crystal & space group & system & functional & remark & result \\
\hline
trigonal Sn3Ge2Pb7 & P3m1, trigonal & - & revTPSS & doubtful: it includes the strain energy of another functional's geometry & E_form 0.32 eV atom⁻¹ \\
monoclinic CaCoGe & C2/m, monoclinic & under 6 GPa & r²SCAN & - & bulk elastic modulus 73 GPa \\